Simulation summary

| compound | system | functional | activation barrier from the adsorbed reactant [eV] |
|---|---|---|---|
| reaction dmpd* → CH3C(CH)CHC(CH2)CH3* + H* on Ru(10-15) | dmpd: 2,4-dimethylpentadienyl | RPBE//rev-vdW-DF2 | 0.77 |